Computed values

crystal & space group & case & theory & result \\
\hline
VPt & Pm-3m & - & PBEsol+SOC & mean density of states in a window of roughly ±0.2 eV centred on E_F 1.697 states/eV per atom; maximum local spin moment 1.554 μ_B; magnitude of the largest atomic orbital magnetic moment 0.078 μ_B \\
TaNb6WC4 & P3m1 & pressure: 2 GPa & HSE06 & calculated bandgap 0.00 eV \\
MoTlBr6 & Fm-3m & - & WC & mean density of states in a window of roughly ±0.2 eV centred on E_F 0.920 states/eV per atom; near-E_F spin polarization 99.77 %; maximum local spin moment 0.808 μ_B \\
SiSn & I-4 & -1.6% biaxial strain in the (001) plane & GW (G0W0@HSE06) & calculated direct gap E_g,dir 1.336 eV \\
Pb3Be2S5 & C2/m & - & SevenNet-l3i5 (machine-learned potential) & volume 23.4 Å³/atom \\
C3S8 & P-1 & - & LDA & calculated bandgap 1.49 eV \\
Ba4AsTe3 & Pm-3m & in the Ba4AsSe3 lattice & r2SCAN & mean density of states in a window of roughly ±0.2 eV centred on E_F 0.551 states/eV per atom; Voigt–Reuss–Hill shear modulus 19.03 GPa; Hill-averaged Young's modulus 51.30 GPa; C11 131.8 GPa; C12 18.39 GPa; C44 7.19 GPa \\
Nb2VSnSe8 & P3m1 & - & rev-vdW-DF2 & volume 22.7 Å³/atom \\